At the r²SCAN level, hexagonal intermetallic BaPt (No. 194) shows a shear modulus of 19.0 GPa, a Young's modulus of 51.0 GPa, a Poisson ratio of 0.34, a density of 9.05 g/cm³, a hydrostatic bulk modulus of 53.8 GPa and a universal anisotropy index of 0.46. At the r²SCAN+rVV10 level, hexagonal vanadium molybdenum sulfide VMoS4 (No. 187) shows a shear modulus of 33.9 GPa, a Young's modulus of 83.9 GPa, a Poisson ratio of 0.24, a density of 4.26 g/cm³, a hydrostatic bulk modulus of 38.0 GPa and a universal anisotropy index of 5.9. At the r²SCAN level, hexagonal manganese zinc carbide Mn2ZnC (No. 194) shows a shear modulus of 98.2 GPa, a Young's modulus of 239 GPa, a Poisson ratio of 0.22, a density of 6.80 g/cm³, a hydrostatic bulk modulus of 141 GPa and a universal anisotropy index of 0.03. At the r²SCAN level, monoclinic calcium lanthanum tantalum oxide Ca2LaTaO6 (No. 7) shows a shear modulus of 67.5 GPa, a Young's modulus of 174 GPa, a Poisson ratio of 0.29, a density of 6.04 g/cm³, a hydrostatic bulk modulus of 140 GPa and a universal anisotropy index of 0.18.